{"formula": "Fe2Ti3Zr", "sg": "P4/mmm, No. 123", "xc": "r2SCAN", "width of hyperbolic range [eV]": 0.00, "mean interband ε2 from 800 to 2500 nm": 41}
{"formula": "Rh2Ca2Sb", "sg": "C2/c, No. 15", "xc": "r2SCAN", "width of hyperbolic range [eV]": 0.00, "mean interband ε2 from 800 to 2500 nm": 30}
{"formula": "Al4CuIr3Y2", "sg": "P-4m2, No. 115", "xc": "r2SCAN", "width of hyperbolic range [eV]": 0.00, "mean interband ε2 from 800 to 2500 nm": 37}
{"formula": "Zn11Y3", "sg": "Immm, No. 71", "xc": "r2SCAN", "width of hyperbolic range [eV]": 0.00, "mean interband ε2 from 800 to 2500 nm": 40}
{"formula": "NiCo3", "sg": "P4/mmm, No. 123", "xc": "r2SCAN", "width of hyperbolic range [eV]": 0.00, "mean interband ε2 from 800 to 2500 nm": 40}
{"formula": "Hg4Ba", "sg": "I4/mmm, No. 139", "xc": "r2SCAN", "width of hyperbolic range [eV]": 0.00, "mean interband ε2 from 800 to 2500 nm": 33}
{"formula": "IrV12Ge3", "sg": "Pmmm, No. 47", "xc": "r2SCAN", "width of hyperbolic range [eV]": 0.00, "mean interband ε2 from 800 to 2500 nm": 60}
{"formula": "ZnLi2Si", "sg": "P63/mmc, No. 194", "xc": "r2SCAN", "width of hyperbolic range [eV]": 0.22, "mean interband ε2 from 800 to 2500 nm": 1.3}